Mg$_4$RhCu$_3$ (space group P4/mmm), neutral Cu-site vacancy (VCu) (site 1 of 3), 32-atom supercell, elemental reference states by WC (remark: doubtful: it includes the strain energy of another functional's geometry) => formation energy 0.52 eV
TiV$_5$Sb$_2$ (space group P$\bar{4}$m2), neutral vanadium-site vacancy ($\mathrm{v_{V}}$) (site 1 of 2), 32-atom supercell, elemental reference states by SevenNet-l3i5 (machine-learned potential) => formation energy 1.15 eV
Cu$_3$NbSe$_3$Te (space group R3m), neutral Se-site vacancy (VSe), 32-atom supercell, elemental reference states by HSE06 (remark: doubtful: it includes the strain energy of another functional's geometry) => formation energy 3.80 eV
SrMg2PtIn (space group I4mm), neutral In-on-Pt antisite, 25-atom cell, from the pure elements by WC (remark: doubtful: it includes the strain energy of another functional's geometry) => formation energy 1.21 eV
cubic perovskite SrSiO$_3$, neutral Sr-on-Si antisite defect (SrSi), 40-atom supercell, elemental reference states by r2SCAN+rVV10 => formation energy 8.63 eV
La4Sn3 (space group I-43d), neutral C interstitial, 28-atom cell, Sn-rich by PET-OMAD-S (machine-learned potential) => formation energy 0.83 eV
In$_8$PAs$_6$Sb (space group Pmm2), neutral In-site vacancy (VIn) (next to 2 As, 1 P and 1 Sb), 32-atom supercell, elemental reference states by BLYP (remark: doubtful: it includes the strain energy of another functional's geometry) => formation energy 1.37 eV
Bi$_2$Sb$_4$S$_2$Te$_7$ (space group P3m1), neutral Te-site vacancy (VTe) (site 3 of 7), 45-atom supercell, elemental reference states by rVV10 => formation energy 1.36 eV
Zr$_3$Co$_2$In$_3$ (space group P31m), neutral Zr-on-Co antisite defect (ZrCo), 24-atom supercell, elemental reference states by r2SCAN+rVV10 => formation energy 2.38 eV
CdO (space group Pm$\bar{3}$n), neutral Cd-site vacancy (VCd), Cd-rich limit, 24-atom supercell by LDA (remark: doubtful: it includes the strain energy of another functional's geometry) => formation energy 4.84 eV
MgPb3Se2Te2 (space group R3m), neutral Pb-on-Te antisite (next to 6 Pb), 32-atom cell, from the pure elements by HSE06 (remark: doubtful: it includes the strain energy of another functional's geometry) => formation energy 2.66 eV
Hf$_3$ZrN$_4$ (space group R3m), neutral Hf-site vacancy (VHf) (site 1 of 3), 32-atom supercell, elemental reference states by r2SCAN => formation energy 3.26 eV
LaFe4Al8 (space group I4/mmm), neutral Al vacancy (10-fold site), 26-atom cell, from the pure elements by r2SCAN => formation energy 2.32 eV
Hf$_3$Co$_4$Si$_4$ (space group Immm), neutral Co-on-Hf antisite defect (CoHf) (6-fold site), 33-atom supercell, elemental reference states by PBEsol => formation energy 3.22 eV
ZrCoZnIn (space group F$\bar{4}$3m), neutral Zn-on-Zr antisite defect (ZnZr), 32-atom supercell, elemental reference states by HSE06 (remark: doubtful: it includes the strain energy of another functional's geometry) => formation energy -4.96 eV
Mg$_3$CdZn$_2$S$_6$ (space group R3m), neutral Zn-site vacancy (VZn) (site 2 of 2), 48-atom supercell, elemental reference states by SCAN+rVV10 (remark: doubtful: it includes the strain energy of another functional's geometry) => formation energy 4.41 eV
NbCoAl (space group Amm2), neutral Co-site vacancy (VCo) (site 1 of 3), 36-atom supercell, elemental reference states by PET-OMat-S (machine-learned potential) => formation energy 2.02 eV
LaCu2BiO2Te2 (space group P4mm), neutral O vacancy, 32-atom cell, from the pure elements by PBEsol => formation energy 4.04 eV
MgCd2HgTe4 (space group I-42m), neutral Hg-on-Mg antisite, 40-atom cell, from the pure elements by LDA (remark: doubtful: it includes the strain energy of another functional's geometry) => formation energy 1.31 eV
Ta3VN4 (space group P-6m2), neutral O interstitial, 32-atom cell, from the pure elements by BLYP (remark: doubtful: it includes the strain energy of another functional's geometry) => formation energy 5.69 eV
Ni$_5$Zn$_4$In (space group P4/mmm), neutral Ni-site vacancy (VNi) (site 3 of 3), 40-atom supercell, elemental reference states by PBEsol => formation energy 0.48 eV
SrCa$_2$Zn$_2$Si$_2$ (space group R$\bar{3}$m), neutral Zn-site vacancy (VZn), 28-atom supercell, elemental reference states by HSE06 (remark: doubtful: it includes the strain energy of another functional's geometry) => formation energy 1.62 eV
Sc$_3$RuRh$_2$Ga$_3$ (space group P$\bar{6}$2m), neutral Sc-site vacancy (VSc), 27-atom supercell, elemental reference states by r2SCAN => formation energy 3.29 eV
BiSb$_2$Te$_4$ (space group R$\bar{3}$m), neutral Bi-site vacancy (VBi), 28-atom supercell, elemental reference states by rev-vdW-DF2 (remark: doubtful: it includes the strain energy of another functional's geometry) => formation energy -0.42 eV
LaCu$_3$Ga$_4$ (space group P4/mmm), neutral Cu-site vacancy (VCu) (5-fold site), 32-atom supercell, elemental reference states by HSE06 (remark: doubtful: it includes the strain energy of another functional's geometry) => formation energy 0.79 eV
Sc12GaAl3 (space group P4/mmm), neutral Al vacancy (site 2 of 2), 32-atom cell, from the pure elements by PBEsol => formation energy 3.56 eV
spinel CdIn$_2$O$_4$ (space group Fd$\bar{3}$m), neutral Na interstitial ($\mathrm{Na_{i}}$), 28-atom supercell, elemental reference states by PET-OMat-S (machine-learned potential) => formation energy 0.37 eV
CdAl4P4Se (space group R3m), neutral P-on-Al antisite (site 1 of 4), 40-atom cell, from the pure elements by HSE06 (remark: doubtful: it includes the strain energy of another functional's geometry) => formation energy 3.53 eV
LaScGa$_2$ (space group Fm$\bar{3}$m), neutral Ga-site vacancy (VGa), 32-atom supercell, elemental reference states by rev-vdW-DF2 (remark: doubtful: it includes the strain energy of another functional's geometry) => formation energy 1.53 eV
Bi2OS2 (space group Cmc21), neutral Bi vacancy (4-fold site), 30-atom cell, from the pure elements by mBEEF (remark: doubtful: it includes the strain energy of another functional's geometry) => formation energy 3.12 eV
VNi$_3$Se$_4$ (space group P$\bar{4}$3m), neutral Se-site vacancy ($\mathrm{v_{Se}}$), 32-atom supercell, elemental reference states by HSE06 (remark: doubtful: it includes the strain energy of another functional's geometry) => formation energy 2.42 eV
Mg2HgZn2Te5 (space group Imm2), neutral Zn-on-Mg antisite, 30-atom cell, from the pure elements by r2SCAN => formation energy 1.03 eV